Calculated properties

r2SCAN gives Zr3AgGa3 in C2/m a hyperbolic spectral bandwidth Δ(ħω) of 0.00 eV and an average imaginary part of the interband relative permittivity (800–2500 nm) of 34.
r2SCAN predicts that Y3Co2Pt in P4/mmm has a volume magnetization μ0M of 0.11 T and a DOS spin polarization at EF of 39 %.
r2SCAN predicts that SrTiV2O8 in P-3m1 has an electron DOS effective mass of 2.3 m_0, an effective density of states for electrons at T = 300 K of 8.6e+19 cm^-3, an energy of the next conduction band above the lowest one of 0.00 eV, an effective mass of holes of 2.2 m_0, a hole density-of-states effective mass of 4.0 m_0 and an effective density of states at the valence band edge at 300 K of 2e+20 cm^-3.
r2SCAN predicts that BaAu9Sb2 in R-3m has an imaginary part of the interband dielectric function at 0.5 eV of 77, an imaginary part of the interband dielectric function at 0.75 eV of 53, an imaginary part of the interband dielectric function at 1 eV of 36, an imaginary part of the interband dielectric function at 1.25 eV of 29, an imaginary part of the interband dielectric function at 1.5 eV of 25 and an imaginary part of the interband dielectric function at 2 eV of 17.
r²SCAN+rVV10 gives (NH4)2(N2H6)(SO4)2 in P-1 a 11 component of the elastic stiffness tensor in Voigt notation of 67.2 GPa, a 12 component of the elastic stiffness tensor in Voigt notation of 16.2 GPa, a 13 component of the elastic stiffness tensor in Voigt notation of 22.0 GPa, a 22 component of the elastic stiffness tensor in Voigt notation of 59.6 GPa, a 23 component of the elastic stiffness tensor in Voigt notation of 19.8 GPa and a 33 component of the elastic stiffness tensor in Voigt notation of 34.7 GPa.
r²SCAN+rVV10 predicts that K2TlGdI6 in C2 has a total magnetic moment per atom of 0.70 μB per atom.
r²SCAN+rVV10 predicts that Tl3Sm2TmSe6 in C2/m has an effective electron mass at 2° to the a direction of 0.52 m_0, a me* along b of 0.64 m_0 and an electron effective mass at 2° from c* of 4.3 m_0.
r2SCAN gives NbVC2 in R-3m a total magnetic moment per atom of 0.00 μB per atom.
r²SCAN+rVV10 predicts that SrAg3Sb2 in C2/m has a Sr 4d partial density of states at the Fermi level per eV per Sr atom of 0.18, an Ag 4d partial density of states at the Fermi level per eV per Ag atom of 0.056, a Sb 5s partial density of states at the Fermi level per eV per Sb atom of 0.032 and a Sb 5p partial density of states at the Fermi level per eV per Sb atom of 0.44.
r²SCAN+rVV10 predicts that LaPuNIBr2 in C2/m has a total magnetic moment per atom of 0.00 μB per atom.
r2SCAN gives Sr2MgGa3Ge4 in P-4m2 a size of the Mg NMR quadrupolar coupling CQ of 1.70 MHz and a highest pure quadrupole resonance frequency of magnesium of 0.509 MHz.
r²SCAN+U gives CoPdRh2O6 in Cmmm a volume of 10.9 Å³ per atom.
r²SCAN shifted to the HSE06 gap gives Sr2ZnWO6 in I4/m a lowest photon energy with direct absorption coefficient α_dir ≥ 1 μm⁻¹ of 4.73 eV, a calculated blueshift of the absorption onset from the bandgap of 0.13 eV, a lowest photon energy with direct absorption coefficient α_dir ≥ 10 μm⁻¹ of 4.83 eV, an absorption coefficient at 589 nm from direct transitions of 0.00 per μm and a theoretical maximum power conversion efficiency of a 0.5 μm thick solar cell from direct absorption of 0.0 %.
r²SCAN+U predicts that LaBi3Ni4O12 in P1 has a conduction-band effective mass at 13° from [011] of 3.9 m_0, a conduction-band effective mass at 7° from [01−1] of 5.5 m_0 and an effective electron mass at 7° to the a* axis of 14 m_0.
r2SCAN predicts that Rb3OsO5 in Cmcm has a Rb 4p orbital occupancy per atom of 6.0, an occupied Rb 4p band centre relative to the VBM of -11.16 eV, an Os 5d orbital occupancy per atom of 4.9, an occupied Os 5d band centre relative to the VBM of -6.75 eV, an O 2p orbital occupancy per atom of 4.9 and an occupied O 2p band centre relative to the VBM of -3.86 eV.
HSE06 gives Be3AlH9 in Cc a calculated band-gap energy of 5.31 eV.
r²SCAN + spin-orbit coupling gives CaFe2O4-type BaLa2O4 a r2SCAN Eg w/ SOC of 3.55 eV.
r²SCAN+rVV10 gives C7H14NNaO9P2 in P-1 a 11 component of the elastic stiffness tensor in Voigt notation of 28.6 GPa, a 12 component of the elastic stiffness tensor in Voigt notation of 18.6 GPa, a 13 component of the elastic stiffness tensor in Voigt notation of 22.1 GPa, a 22 component of the elastic stiffness tensor in Voigt notation of 50.2 GPa, a 23 component of the elastic stiffness tensor in Voigt notation of 16.0 GPa and a 33 component of the elastic stiffness tensor in Voigt notation of 72.0 GPa.
r²SCAN+rVV10 gives TaS2Br in Cmcm a mean atoms-in-molecules (AIM) basin volume for Ta of 11.7 Å³, a mean atoms-in-molecules (AIM) basin volume for S of 21.7 Å³ and a mean atoms-in-molecules (AIM) basin volume for Br of 28.0 Å³.
r2SCAN predicts that V2Rh3In in P4/mmm (remark: metallic, and in good metals electrons carry most of the heat) has a B/G ratio of 2.22, a longitudinal wave velocity of 5.73 km/s, a shear wave velocity of 3.04 km/s, a vm of 3.39 km/s, a T_Debye of 413 K and an amorphous limit of the lattice thermal conductivity of 1.1 W m-1 K-1.
r²SCAN+rVV10 predicts that PbSn3Te4 in Cmmm has a bulk modulus B of 46 GPa.
r²SCAN+rVV10 predicts that BaSrMgSe3 in Pnma has a first-neighbor distance r(Mg–Se) of 2.54 Å, a first-neighbor distance r(Sr–Se) of 3.07 Å and a first-neighbor distance r(Ba–Se) of 3.28 Å.
r2SCAN predicts that Y2Cu2Ag in Cmmm has a hyperbolic spectral bandwidth Δ(ħω) of 0.00 eV and an average imaginary part of the interband relative permittivity (800–2500 nm) of 42.
r2SCAN gives YBiF6 in Fm-3m a me* of 1.20 m_0.
r²SCAN+rVV10 gives MgWO4 (magnesium tungstate) in C2/c a 11 component of the elastic stiffness tensor in Voigt notation of 248 GPa, a 12 component of the elastic stiffness tensor in Voigt notation of 33.1 GPa, a 13 component of the elastic stiffness tensor in Voigt notation of 92.1 GPa, a 22 component of the elastic stiffness tensor in Voigt notation of 44.2 GPa, a 23 component of the elastic stiffness tensor in Voigt notation of 21.0 GPa and a 33 component of the elastic stiffness tensor in Voigt notation of 226 GPa.
r²SCAN+rVV10 predicts that Sb3Te2S in P-3m1 has a mean atoms-in-molecules (AIM) basin volume for Sb of 27.0 Å³, a mean atoms-in-molecules (AIM) basin volume for Te of 38.1 Å³ and a mean atoms-in-molecules (AIM) basin volume for S of 24.6 Å³.
r2SCAN gives MgAuZn in Cmcm an unscreened free-carrier plasma energy ħω_p of 7.19 eV, a smallest principal value of unscreened ħω_p of 5.32 eV, a LSPR quality factor −ε′/ε″ (λ = 633 nm) of 0.47, a solar absorptance αs (opaque) of 25 %, a light transmittance τv of a 10 nm layer of 21 % and an average imaginary part of the interband relative permittivity (800–2500 nm) of 30.
r2SCAN predicts that MgAu8Al2 in C2/m has a plasma frequency of 5.84 eV, a vF,rms of 9.93 ×10⁵ m/s, an interconnect figure of merit ρλ of 15.3 ×10⁻¹⁶ Ω m², a smallest principal plasma frequency of 5.30 eV, a max. plasma freq. of 6.14 eV and a resistivity × MFP along the best axis of 14.2 ×10⁻¹⁶ Ω m².
r2SCAN predicts that La3Rh2In3 in C2/m has a shear modulus μ of 31.8 GPa, an elastic modulus (E) of 82.0 GPa, a negative ratio of transverse to axial strain of 0.29, a crystal density of 7.68 g cm⁻³, a B of 64.8 GPa and a universal elastic anisotropy index of 0.83.
HSE06 predicts that Li6CuB4O10 in P1 has a largest unsigned sphere-projected magnetic moment among copper sites of 0.75 μB.
HSE06 predicts that CaPt2Bi2 in P2_1/m has a calculated band-gap energy of 0.00 eV.
r²SCAN shifted to the HSE06 gap predicts that black zinc diphosphide has a calculated blueshift of the absorption onset from the bandgap of 0.09 eV, a lowest photon energy with direct absorption coefficient α_dir ≥ 10 μm⁻¹ of 3.13 eV, an absorption coefficient at 589 nm from direct transitions of 2.5 per μm and a theoretical maximum power conversion efficiency of a 0.5 μm thick solar cell from direct absorption of 27.6 %.